First-principles data

crystal, symmetry, case, theory, remark, result
"Li/Ta co-substituted GaN in the layered hexagonal phase, kept flat, with cation-site fractions of 4.17% and 4.17%, respectively", -, "fully relaxed Ga44Li2Ta2N48 supercell, one special quasi-random structure", LDA, not checked against measurements, E − Ewz 377.6 meV per formula unit
bare Cu(100), -, "ordered monolayer of the thiol C6HF5S (R-SH → RS* + ½ H2, R = pentafluorophenyl), 3.94 molecules per nm², 2 per cell", r²SCAN+rVV10 on rev-vdW-DF2 geometries, this kind of calculation missed its lab check; without the metal adatoms that real thiolates bind; such changes were mostly too negative, work-function modification Δϕ due to the coating 0.30 eV
amorphous Ga-Zn-O with Ga:Zn = 2:1, -, "O atom (bonded to 3 Ga and 1 Zn; 3.63 Å from the defect) at interstitial H (charge +1; as a hydroxyl; nearest metals Ga at 2.4 Å, Zn at 2.5 Å, Ga at 2.5 Å, Ga at 2.6 Å and Zn at 3.3 Å)", HSE06 on r²SCAN geometries, such values missed their lab check; a learned potential made the glass, ¹⁷O quadrupolar coupling constant C_Q -2.90 MHz
SiO2-capped Si0.75Ge0.25(110) pseudomorphically strained to silicon, -, Si atom (bonded to 3 O at 1.62 to 1.63 Å and 1 Si at 2.55 Å; 1.3 Å from the defect's centre; 5.3 Å into the amorphous SiO2 from the other interface) at an O vacancy (charge 0; 5.5 Å into the amorphous SiO2 from the interface) in a stack, r²SCAN ΔSCF on HSE06 geometries, atoms' shifts narrowly missed their lab check; one small model of the interface; the frozen core made Si's shifts 12% too large in test molecules, Si 2p core-level shift (CLS) referenced to the same atom in the defect-free cell -0.61 eV
ordered Hf0.5Zr0.5O2, "Cmmm, orthorhombic", interstitial Mn, DD-RSH-CAM, a lower state may be missing; less sure for a partly filled d or f shell; an unsure finite-size correction; the carriers may be the host's own; a charge may not be stable; this method missed its lab check, transition level (5+/4+) above Ev 1.05 eV; transition level (5+/4+) below Ec 5.47 eV
"clean strained Si(001)-(2×1), ε∥ = −3.0%", -, "reaction Ga (second layer) + Si (top layer) → Ga (top layer) + Si (second layer) (direct exchange between the top two layers; the two bonded atoms swap places directly, with no adatom or vacancy to help), surface supercell of 2.22 nm²", rev-vdW-DF2//r²SCAN+rVV10, not checked against measurements; the reference surface relaxed to a lower form, E_act 0.72 eV
amorphous InGaZnO_x (In/Ga/Zn molar ratio 2/1/3), -, "H atom (neighbours Zn at 1.65 Å (which has 4 O), Zn at 1.68 Å (3 O); nearest O at 2.50 and 2.60 Å) at an O vacancy holding one H (charge -1; as H on metal; the missing O was bonded to 1 In and 3 Zn; nearest metals In at 1.6 Å, Zn at 2.0 Å, Zn at 2.0 Å, Zn at 2.2 Å and Zn at 3.1 Å)", r2SCAN, "such values missed their lab check, which had only other elements; a learned potential made the glass; it may ionize in a larger cell; metals trap two of the electrons, and in HSE06 such forms are almost never as stable as charge +1; the sign means little, as η is near 1", ²H quadrupole coupling constant C_Q 0.045 MHz; EFG tensor asymmetry 0.96
Si2W, "I4/mmm, tetragonal", "interstitial Cl, ground-state configuration, Cl adjacent to 2 W and 6 Si", r2SCAN, -, QTAIM atomic charge q(Cl) -1.19 e; Cl Bader volume 13.6 Å^3
"Hf0.5Zr0.5O2:Pr (Pca2₁, 6.25% cation-site substitution, 1.56% of O sites vacant for charge balance)", -, "fully relaxed Hf15Zr15Pr2O63 supercell, one special quasi-random structure", r²SCAN+rVV10, -, mean Born charge of praseodymium 4.18 e; mean Born charge of hafnium 5.23 e; mean Born charge of zirconium 5.29 e; mean Born charge of oxygen -2.64 e
bare (110) surface of rutile TiO2, -, "ligand transfer O* + Hhfac → O-H* + hfac*, which hands hfac to a top Ti atom (originally bonded to 5 O), cell area 1.15 nm²", r²SCAN+rVV10, sensitive to the slab's thickness, change in zero-point energy from the adsorbed state to the transition state -0.02 eV; change in zero-point energy from the separated reactants to the transition state -0.01 eV; zero-point energy contribution to the adsorption energy prior to reaction 0.01 eV; ZPVE correction to ΔE_rxn (product relative to separated reactants) -0.04 eV
hydroxylated monoclinic HfO2(-111) with terminal and bridging OH densities of 2.3 and 2.3 nm⁻² respectively, -, "band of the skeletal bend at C bonded to three C and Ru (2 modes per cell) at the reacting site after the step O-H* + Ru(EtCp)(dmpd) → O-Ru(EtCp)* + Hdmpd (dmpd = 2,4-dimethylpentadienyl), simulation cell of 1.3 nm²", PBEsol, such values missed their lab check in r2SCAN+rVV10; the product may have lower forms, ω_harm (intensity-weighted mean) 606 1/cm
bare Mo(110), -, "C atom (in C6H6N; bonded to H and 2 C, and to Mo of the surface; C-C 1.43 to 1.46 Å, C-surface Mo 2.25 Å; one of 2 alike) of the adsorbed product of the step aniline → NHPh* + H* (aniline dissociates at a bond to H), coverage 0.89 per nm²", RPBE ΔSCF on r²SCAN+rVV10 geometries, not checked against measurements; the product may have lower forms, "core-level C 1s binding-energy shift (relative to C bonded to H and 2 C in gaseous aniline, C-C 1.39 to 1.40 Å, after adding the adsorbate-free surface's work function) -1.37 eV"
decomposition of surface-bound CHOH to surface-bound COH and H on Si-terminated ZrSi2(021) (c < a < b), -, -, harmonic transition-state theory on optB88-vdW//rev-vdW-DF2, the same calculation in rev-vdW-DF2 missed its lab check on barriers, "lg(k_fwd/s⁻¹) at 200 °C 4.1; lg(k_fwd/s⁻¹) at 300 °C 5.6; lg(k_fwd/s⁻¹) at 400 °C 6.8; log10(k_rev/s⁻¹) at 300 °C, per site at unit coverages 4.9"
NTa2, "P-31m, trigonal", "S_i diffusion, kick-out configuration with S in place of N at the energy minimum, taken at the highest saddle for 3D migration, with 6 Ta and 1 N around S and host N away from the lattice positions", r2SCAN, -, "S vibrational energy ħω (lowest of three modes, frozen host lattice) 46 meV; S LVM energy (middle of 3 modes, fixed host) 54 meV; vibrational quantum hν of S in a rigid host (stiffest of three modes) 57 meV"
amorphous In-Ga-Zn oxide (In:Ga:Zn = 3:1:1), -, "O atom (bonded to 4 In; 3.00 Å from the defect) at an O vacancy holding one H (charge -1; as H on metal; the missing O was bonded to 2 In, 1 Ga and 1 Zn; nearest metals Zn at 2.0 Å, Ga at 2.1 Å, In at 2.3 Å, In at 2.5 Å and In at 3.2 Å)", r2SCAN, "such values missed their lab check; a learned potential made the glass; it may ionize in a larger cell; metals trap two of the electrons, and in HSE06 such forms are almost never as stable as charge +1", ¹⁷O quadrupolar coupling constant C_Q 2.84 MHz; EFG tensor asymmetry 0.30
amorphous In2O3 (a-In2O3), -, "O atom (bonded to 3 In; 3.46 Å from the defect) at interstitial H (charge +1; as a hydroxyl; nearest metals In at 2.6 Å, In at 2.7 Å, In at 3.1 Å, In at 3.3 Å and In at 3.4 Å)", r2SCAN, such values missed their lab check; a learned potential made the glass; includes a lasting rearrangement of the glass, ¹⁷O quadrupolar coupling constant C_Q 4.18 MHz; EFG tensor asymmetry 0.47
β-N4Si3, "P63/m, hexagonal", "Zn substitutional on Si, charge state 0, 2 unpaired spins, defect concentration 1e20 cm⁻³, isotropic average", PBEsol (partly with r²SCAN force constants) + T-matrix and Boltzmann transport, the same calculation in r2SCAN missed its lab check; leaves out scattering by the defect's spin or reorientation; may not be converged in the phonon mesh; this method makes the pure crystal's conductivity far too high; the force constants are rough; sensitive to a small gap between the defect's levels, κ_lat(200 K) 71.0 W m⁻¹ K⁻¹; κ_lat(400 K) 44.1 W m⁻¹ K⁻¹; κ_lat(600 K) 33.2 W m⁻¹ K⁻¹
dissociative electron attachment to gas-phase SnCl3(NSi2H6) yielding SnCl2(NSi2H6)⁻ + Cl, -, -, CCSD(T)//ωB97X-D3(BJ), not checked against measurements, thermochemical threshold at 0 K -0.29 eV
Ru2Si, Pnma, "interstitial C next to a vacancy of Ru, vacancy on the 4c Ru site whose nearest neighbor is Si at 2.44 Å, in another hole beside the vacant site", RPBE, not checked against measurements, "formation energy relative to that of another arrangement of the same pair -0.21 eV; ΔEf relative to the most stable C site (Ru-rich limit set by E_f = 0 for a native defect) 1.08 eV; ΔEf relative to the most stable C site (Si-rich limit set by E_f = 0 for a native defect) 0.43 eV; formation energy relative to the most stable C site, at the midpoint of the chemical potential range 0.76 eV"
non-crystalline CaMgSi2O6, -, "reaction Ca-O + H2 → Ca-H + H-O of one molecule with one Ca-O bond, at one 2.45 Å bond picked for a low product, with the attacked Ca bonded to 5 O, and the leaving O to 1 Si, 1 Mg and 1 Ca at angles of 98° and 137° to the bond", PBE0-D3(BJ) on r²SCAN+rVV10 geometries, "barely checked against measurements; a learned potential made the glass; other bonds change too; probably about 0.2 eV too low, to judge by coupled cluster on molecules; the search is unsure in glasses with a metal", energy of the activated complex relative to the free gas and the bare glass 1.10 eV
rutile O2Sn, "P42/mnm, tetragonal", "Ru substitutional on Sn, charge +1, spin 3/2, about D2h symmetry, nucleus: O with 1 Ru at 1.95 Å and 2 Sn at 2.11 to 2.13 Å, 1.95 Å from the atom with the most spin, mean of 4 alike", r²SCAN on HSE06 geometries, -, eQV_zz/h at the ¹⁷O nucleus 5.70 MHz; net spin within the atom's Voronoi cell 0.140 electrons
wurtzite-structure AlN containing 16.7 at.% indium and 16.7 at.% lanthanum relative to total cations, -, "fully relaxed Al32In8La8N48 supercell, one special quasi-random structure", r²SCAN+rVV10, -, ECN of N 3.3; mean bond length of nitrogen atoms 1.954 Å
dissociation of adsorbed Ni(CH2CHCH2)2 into adsorbed Ni(CH2CHCH2) and CH2CHCH2 on the Ni/Si-terminated NiSi(111) surface bearing 5.2 I atoms per nm², -, A = 1.16 nm², RPBE//rev-vdW-DF2, "the layer rearranges into a higher form than its reference, and a lower one may exist; the saddle has no imaginary mode on a rigid slab; the surface itself rearranges; the reactant is unbound in this method, so this means little; the top lies below the separated reactants or products", activation energy from the adsorbed reactant -0.06 eV
gaseous RuI2, -, name: ruthenium diiodide, binary-encounter-Bethe (BEB) theory on G0W0 levels//ωB97X-D3(BJ), not checked against measurements, 10 eV total electron ionisation (EI) cross-section 0.199 Å²; 12 eV total electron ionisation (EI) cross-section 2.14 Å²; 15 eV total electron ionisation (EI) cross-section 5.44 Å²; 20 eV total electron ionisation (EI) cross-section 9.58 Å²; 30 eV total electron ionisation (EI) cross-section 14.2 Å²; 50 eV total electron ionisation (EI) cross-section 16.8 Å²